Simulation summary

Calculations on the (001) surface plane of monoclinic Y7ScO12 [C2/c] (YO2 termination above YScO2, from the bulk band edges) with r2SCAN meta-GGA yield a conduction band minimum below the vacuum level of 0.87 eV.
Calculations on the point defect Si(B) in orthorhombic Ra2B5O9I [Pnn2] (4c position, (x, y, z) = (0.18, 0.3, 0.5), growth chemical potentials minimizing the defect's E_form) with r2SCAN with HSE06 band edges (remark: further charges may be stable) yield a formation energy for EF in the middle of the band gap of 0.09 eV.
With r2SCAN meta-GGA, we obtain for dilute-limit Bi incorporation in tetragonal SrIn4 [I4/mmm] (remark: it replaces In; with a chemical potential of -0.09 eV for the replaced atom) a dissolution energy from the elemental solute of 0.50 eV.
Calculations on the (010) surface plane of CrB-type ScGa (Sc termination above Ga) with r2SCAN meta-GGA yield a surface relaxation Δz of the outer Sc atoms (relative to the slab center, outward positive) of -0.12 angstrom.